DFT results

Si₂CN₄ (silicon carbodiimide nitride) [Aea2], zirconium atom occupying a carbon lattice site (ZrC) / r2SCAN with HSE06 band edges + a polaron self-interaction correction / ZPL energy for electron capture by the +1 charge state: 3.70 eV / relaxation energy for electron capture in charge state +1: 0.67 eV / average phonon energy for electron capture in charge state +1: 92 meV / lower-bound Huang-Rhys factor for capture of an electron by the defect with charge +1: 7.3 / classical electron capture barrier for charge state +1: 3.40 eV / PL band width W(300 K) for electron capture by the +1 state: 0.60 eV
rutile germania [P4₂/mnm], tungsten atom occupying a germanium lattice site (WGe) / HSE / ZPL energy for electron capture by the +2 charge state: 2.22 eV / relaxation energy for electron capture in charge state +2: 0.87 eV / average phonon energy for electron capture in charge state +2: 87 meV / lower-bound Huang-Rhys factor for capture of an electron by the defect with charge +2: 9.9 / classical electron capture barrier for charge state +2: 0.52 eV / luminescence band maximum for radiative capture of an electron by the defect with charge +2: 1.35 eV
cubic Sc2O3 [Ia-3], Au on Sc's site, on the 24d site with 6 O neighbours at a mean 2.12 Å / DD-RSH-CAM / zero-phonon transition energy for hole capture by the q = -1 defect: 3.75 eV / reorganisation energy λ for hole capture by a centre of charge -1: 1.46 eV / ⟨ħω⟩ (h⁺ capture, initial q = -1): 64 meV / lower bound to the Huang-Rhys S factor for hole capture at a centre in charge state -1: 22.7 / classical hole capture barrier (q = -1): 0.89 eV / emission peak energy for radiative hole capture in charge state -1: 2.29 eV
zinc-blende CdTe [F-43m], Ti on Cd's site / HSE (remark: this method missed its lab check on levels) / ZPL energy for electron capture by the +1 charge state: 0.87 eV / relaxation energy for electron capture in charge state +1: 0.22 eV / average phonon energy for electron capture in charge state +1: 17 meV / lower-bound Huang-Rhys factor for capture of an electron by the defect with charge +1: 12.7 / classical electron capture barrier for charge state +1: 0.49 eV / luminescence band maximum for radiative capture of an electron by the defect with charge +1: 0.65 eV